DFT results

ordered Ga0.875Al0.125As in #216 / r2SCAN meta-GGA / mean phonon frequency ⟨ω⟩ for Ga atoms: 176 cm⁻¹ / mean phonon frequency ⟨ω⟩ for Al atoms: 308 cm⁻¹ / mean phonon frequency ⟨ω⟩ for As atoms: 186 cm⁻¹
Ag5Al2F12 in C2/m / r2SCAN meta-GGA / mean phonon frequency ⟨ω⟩ for Ag atoms: 95 cm⁻¹ / mean phonon frequency ⟨ω⟩ for Al atoms: 439 cm⁻¹ / mean phonon frequency ⟨ω⟩ for F atoms: 289 cm⁻¹
yttrium zirconium nitride (YZrN2) in #166 / r2SCAN meta-GGA / mean phonon frequency ⟨ω⟩ for Y atoms: 197 cm⁻¹ / mean phonon frequency ⟨ω⟩ for Zr atoms: 192 cm⁻¹ / mean phonon frequency ⟨ω⟩ for N atoms: 450 cm⁻¹
Cr2As in P4/nmm / r2SCAN meta-GGA / mean phonon frequency ⟨ω⟩ for Cr atoms: 171 cm⁻¹ / mean phonon frequency ⟨ω⟩ for As atoms: 167 cm⁻¹